compound, case, functional, remark, result
α-cristobalite SiO2(101) with 4.9 single silanols per nm², "O atom (in C3H8AlO2; bonded to C and Al; accepting an H bond from O) of the adsorbed product of the step O-AlMe(OiPr)* + H2O → O-Al(OH)(OiPr)* + CH4 (earlier: AlMe2(OiPr) monomer binds at O-H and loses Me as CH4), coverage 0.61 per nm²", r2SCAN ΔSCF on r2SCAN+rVV10 geometries, "its lab check passed, but had no case like this; the product may have lower forms", "E_B(O 1s) (adsorbate-free surface E_vac = 0, calibrated to one experimental line) 536.84 eV; oxygen 1s core-electron binding energy shift (ΔCEBE) from the same level in the substrate -1.13 eV; initial-state term of ΔE_B(O 1s) relative to the substrate line -0.98 eV; O 1s final-state shift vs. the substrate line -0.15 eV"
amorphous HfO2 with 6.7 OH per nm², "O atom (bonded to O and 2 Hf of the surface) of adsorbed atomic O, coverage 0.84 per nm²", r2SCAN ΔSCF on r2SCAN+rVV10 geometries, "its lab check passed, but had no case like this; one small patch, and a learned potential made the glass; a bond of the surface opens; less sure, as electrons probably drifted into a level that the hole pulls down", "E_B(O 1s) (adsorbate-free surface E_vac = 0, calibrated to one experimental line) 536.44 eV; oxygen 1s core-electron binding energy shift (ΔCEBE) from the same level in the substrate 2.10 eV; O 1s final-state shift vs. the substrate line 0.27 eV"
amorphous Al2O3 with 7.2 OH per nm², "surface O atom (bonded to 2 H and Al; donating an H bond to O; 0.7 Å below the adsorbate-free surface's top heavy atom) beside reacted HF (split into F (on Al) and H (on O)), coverage 0.90 per nm²", r2SCAN ΔSCF on r2SCAN+rVV10 geometries, "its lab check passed, but had no case like this; one small patch, and a learned potential made the glass; the surface is metastable, as it has a lower form; other products may be lower", "E_B(O 1s) (adsorbate-free surface E_vac = 0, calibrated to one experimental line) 539.33 eV; oxygen 1s core-electron binding energy shift (ΔCEBE) from the same level in the substrate 3.30 eV; initial-state term of ΔE_B(O 1s) relative to the substrate line 1.96 eV; O 1s final-state shift vs. the substrate line 1.34 eV"